Formula & Space group & System & Theory & Remark & Result \\
\hline
added Be atom in a-SiN:H (H content 20 at.%) & - & charge 0 e, most stable site in each amorphous cell, cell-averaged & DD-PBE0 on r2SCAN geometries & not checked against measurements; the glass is a bond-switching model; the glass settled further in some cells; the guest binds to a flaw of the glass in some cells & solution energy (atomic Be reference) -4.97 eV \\
Ti$_5$Si$_3$ & P6$_3$/mcm & potassium-on-silicon substitution & PBEsol on r2SCAN geometries & not checked against measurements & solution energy of K relative to bulk K and bulk Si 7.98 eV \\
Ni$_2$Al$_3$ & P$\bar{3}$m1 & gold-on-nickel substitution, chemical potentials bounded by the elemental phases or spontaneous vacancy formation, competing compounds not considered & PBEsol on r2SCAN geometries & not checked against measurements & Au impurity formation energy in the Ni-rich limit, referenced to bulk Au 0.68 eV; Au impurity formation energy in the Al-rich limit, referenced to bulk Au -0.87 eV \\
V$_2$AlC & P6$_3$/mmc & zinc-on-aluminum substitution & RPBE on r2SCAN geometries & not checked against measurements & solution energy of Zn relative to bulk Zn and bulk Al 0.50 eV \\
HfB$_2$ & P6/mmm & interstitial aluminum & PBEsol on r2SCAN geometries & not checked against measurements; may not be converged with the cell's size; it pushes an atom of B off its site & heat of solution of Al from bulk aluminum 9.34 eV \\
Ta$_2$N & P$\bar{3}$1m & chromium-on-tantalum substitution, chemical potentials bounded by the elemental phases or spontaneous vacancy formation, competing compounds not considered & PBEsol on r2SCAN geometries & not checked against measurements & Cr impurity formation energy in the Ta-rich limit, referenced to bulk Cr 1.51 eV; Cr impurity formation energy in the N-rich limit, referenced to bulk Cr -0.07 eV \\
MoSi$_2$ & I4/mmm & interstitial manganese & r²SCAN & not checked against measurements; may not be converged with the cell's size & heat of solution of Mn from bulk manganese 4.67 eV \\
excess Ir atom in a SiC:H dielectric with 42% H & - & charge 0 e, most stable site in each amorphous cell, cell-averaged & r2SCAN+rVV10 on r2SCAN geometries & not checked against measurements; the glass is a bond-switching model; charge or spin leaves the guest in some cells & insertion energy relative to bulk Ir 0.78 eV; solution energy (atomic Ir reference) -6.80 eV \\